Computed values

When the gas-phase reaction GeH3(NHMe) → GeH4 + HN=CH2 is calculated with PBE0-D3(BJ), the absolute wavenumber of the transition state's imaginary normal mode is 1000 1/cm, the length of the C-H bond being cleaved at the first-order saddle point is 2.017 Å, the length of the Ge-N bond being cleaved at the first-order saddle point is 1.949 Å and the d(Ge-H) of the forming bond in the transition state is 1.947 Å.

We ran PBE0-D3(BJ) on the gas-phase reaction Ru(Me-amd)2(CO)2 + H2 → RuH(Me-amd)(CO)2 + HMe-amd (Me-amd: N,N'-dimethylacetamidinato) and found that its absolute wavenumber of the transition state's imaginary normal mode is 361 1/cm, its length of the cleaving H-H bond at the saddle point is 0.777 Å, its length of the Ru-N bond being cleaved at the first-order saddle point is 2.788 Å, its d(N-H) of the forming bond in the transition state is 1.997 Å and its d(Ru-H) of the forming bond in the transition state is 2.315 Å.

We ran PBE0-D3(BJ) on the gas-phase reaction Ti(tBu)Cl3 → TiHCl3 + Me2C=CH2 and found that its absolute wavenumber of the transition state's imaginary normal mode is 278 1/cm, its length of the C-H bond being cleaved at the first-order saddle point is 1.746 Å, its length of the Ti-C bond being cleaved at the first-order saddle point is 2.571 Å and its d(Ti-H) of the forming bond in the transition state is 1.662 Å.

We ran PBE0-D3(BJ) on the gas-phase reaction SiCl3(O2CH) → SiHCl3 + CO2 and found that its absolute wavenumber of the transition state's imaginary normal mode is 493 1/cm, its length of the C-H bond being cleaved at the first-order saddle point is 1.446 Å, its length of the Si-O bond being cleaved at the first-order saddle point is 1.990 Å and its d(Si-H) of the forming bond in the transition state is 1.624 Å.